First-principles data

When an In atom (bonded to 5 O at 2.07 to 2.24 Å) in low-density amorphous structure of InGaZnO4 at 4.75 grams per cubic centimetre (pristine structure from quench run 1) is calculated with LAK on r²SCAN geometries (remark: such values missed their lab check, which had only other elements; a learned potential made the glass), the C_Q(¹¹⁵In) is -141 MHz.